Computed values

When ZrTi2O6 in Cm, no. 8 is calculated with DFT-r2SCAN, the frequency of the strongest Raman-active phonon is 194 cm^-1, the percentage of the total Raman spectral area in the strongest line is 18, the scattering efficiency of the strongest Raman-active phonon is 480 ×10⁻⁹ per cm per sr, the sum of the scattering efficiencies of all Raman lines is 2700 ×10⁻⁹ per cm per sr and the average electronic dielectric constant is 5.39.

When AgAlSeS in I212121 is calculated with DFT-r2SCAN, the frequency of the strongest Raman-active phonon is 266 cm^-1, the percentage of the total Raman spectral area in the strongest line is 33, the scattering efficiency of the strongest Raman-active phonon is 480 ×10⁻⁹ per cm per sr, the sum of the scattering efficiencies of all Raman lines is 1500 ×10⁻⁹ per cm per sr and the average electronic dielectric constant is 5.69.

When CaAgVO4 in Pnma, no. 62 is calculated with DFT-r2SCAN, the frequency of the strongest Raman-active phonon is 861 cm^-1, the percentage of the total Raman spectral area in the strongest line is 46, the scattering efficiency of the strongest Raman-active phonon is 720 ×10⁻⁹ per cm per sr, the sum of the scattering efficiencies of all Raman lines is 1600 ×10⁻⁹ per cm per sr and the average electronic dielectric constant is 4.09.

We ran DFT-r2SCAN on SrSc2S4 in Pnma and found that its frequency of the strongest Raman-active phonon is 329 cm^-1, its percentage of the total Raman spectral area in the strongest line is 12, its scattering efficiency of the strongest Raman-active phonon is 190 ×10⁻⁹ per cm per sr, its sum of the scattering efficiencies of all Raman lines is 1500 ×10⁻⁹ per cm per sr and its average electronic dielectric constant is 6.46.

We ran r2SCAN+rVV10 and r2SCAN on ordered CdTe0.25Se0.25S0.5 in I-42m, no. 121 and found that its frequency of the strongest Raman-active phonon is 141 cm^-1, its percentage of the total Raman spectral area in the strongest line is 35, its scattering efficiency of the strongest Raman-active phonon is 260 ×10⁻⁹ per cm per sr, its sum of the scattering efficiencies of all Raman lines is 740 ×10⁻⁹ per cm per sr and its average electronic dielectric constant is 6.34.

When half-Heusler TiIrAs is calculated with DFT-r2SCAN, the frequency of the strongest Raman-active phonon is 257 cm^-1, the percentage of the total Raman spectral area in the strongest line is 65, the scattering efficiency of the strongest Raman-active phonon is 5200 ×10⁻⁹ per cm per sr, the sum of the scattering efficiencies of all Raman lines is 7900 ×10⁻⁹ per cm per sr and the average electronic dielectric constant is 16.93.

We ran DFT-r2SCAN on Al(SO4)(OH) in C2/c, no. 15 and found that its frequency of the strongest Raman-active phonon is 1085 cm^-1, its percentage of the total Raman spectral area in the strongest line is 29, its scattering efficiency of the strongest Raman-active phonon is 52 ×10⁻⁹ per cm per sr, its sum of the scattering efficiencies of all Raman lines is 180 ×10⁻⁹ per cm per sr and its average electronic dielectric constant is 2.59.

When Al2Mo3O12 in Pbcn, no. 60 is calculated with DFT-r2SCAN, the frequency of the strongest Raman-active phonon is 1023 cm^-1, the percentage of the total Raman spectral area in the strongest line is 41, the scattering efficiency of the strongest Raman-active phonon is 260 ×10⁻⁹ per cm per sr, the sum of the scattering efficiencies of all Raman lines is 630 ×10⁻⁹ per cm per sr and the average electronic dielectric constant is 3.04.

When Ge2TeS2 in Cc, no. 9 is calculated with r2SCAN+rVV10 and r2SCAN, the frequency of the strongest Raman-active phonon is 89 cm^-1, the percentage of the total Raman spectral area in the strongest line is 30, the scattering efficiency of the strongest Raman-active phonon is 16000 ×10⁻⁹ per cm per sr, the sum of the scattering efficiencies of all Raman lines is 54000 ×10⁻⁹ per cm per sr and the average electronic dielectric constant is 6.39.

We ran r2SCAN+rVV10 and r2SCAN on ZnGaAlTe4 in I-4, no. 82 and found that its frequency of the strongest Raman-active phonon is 105 cm^-1, its percentage of the total Raman spectral area in the strongest line is 62, its scattering efficiency of the strongest Raman-active phonon is 7600 ×10⁻⁹ per cm per sr, its sum of the scattering efficiencies of all Raman lines is 12000 ×10⁻⁹ per cm per sr and its average electronic dielectric constant is 8.15.

We ran DFT-r2SCAN on YBiO3 in Pnma, no. 62 and found that its frequency of the strongest Raman-active phonon is 470 cm^-1, its percentage of the total Raman spectral area in the strongest line is 35, its scattering efficiency of the strongest Raman-active phonon is 740 ×10⁻⁹ per cm per sr, its sum of the scattering efficiencies of all Raman lines is 2100 ×10⁻⁹ per cm per sr and its average electronic dielectric constant is 5.10.

We ran DFT-r2SCAN on AgMg2InS4 in I-42m, no. 121 and found that its frequency of the strongest Raman-active phonon is 316 cm^-1, its percentage of the total Raman spectral area in the strongest line is 29, its scattering efficiency of the strongest Raman-active phonon is 610 ×10⁻⁹ per cm per sr, its sum of the scattering efficiencies of all Raman lines is 2100 ×10⁻⁹ per cm per sr and its average electronic dielectric constant is 4.82.

We ran r2SCAN+rVV10 and r2SCAN on ordered Mg0.2Cd0.8S in I-4, no. 82 and found that its frequency of the strongest Raman-active phonon is 83 cm^-1, its percentage of the total Raman spectral area in the strongest line is 33, its scattering efficiency of the strongest Raman-active phonon is 87 ×10⁻⁹ per cm per sr, its sum of the scattering efficiencies of all Raman lines is 260 ×10⁻⁹ per cm per sr and its average electronic dielectric constant is 5.04.

We ran r2SCAN+rVV10 and r2SCAN on Ca2CdAs2 in Cmc2_1, no. 36 and found that its frequency of the strongest Raman-active phonon is 103 cm^-1, its percentage of the total Raman spectral area in the strongest line is 16, its scattering efficiency of the strongest Raman-active phonon is 780 ×10⁻⁹ per cm per sr, its sum of the scattering efficiencies of all Raman lines is 4800 ×10⁻⁹ per cm per sr and its average electronic dielectric constant is 9.22.

We ran r2SCAN+rVV10 and r2SCAN on CsAuSe in Cmcm, no. 63 and found that its frequency of the strongest Raman-active phonon is 200 cm^-1, its percentage of the total Raman spectral area in the strongest line is 43, its scattering efficiency of the strongest Raman-active phonon is 210 ×10⁻⁹ per cm per sr, its sum of the scattering efficiencies of all Raman lines is 500 ×10⁻⁹ per cm per sr and its average electronic dielectric constant is 4.50.

When BiScS3 in R3c is calculated with DFT-r2SCAN, the frequency of the strongest Raman-active phonon is 281 cm^-1, the percentage of the total Raman spectral area in the strongest line is 27, the scattering efficiency of the strongest Raman-active phonon is 3000 ×10⁻⁹ per cm per sr, the sum of the scattering efficiencies of all Raman lines is 11000 ×10⁻⁹ per cm per sr and the average electronic dielectric constant is 9.25.